Computed values

With r²SCAN+D3(BJ)-ATM, we obtain for NbCaO3 (space group #161) a density of electronic states g(E) within roughly 0.2 eV on either side of the Fermi level of 0.329 states/eV per atom.
Calculations on SnGe4C (space group #119) with DFT-PBEsol yield a density of electronic states g(E) within roughly 0.2 eV on either side of the Fermi level of 0.250 states/eV per atom.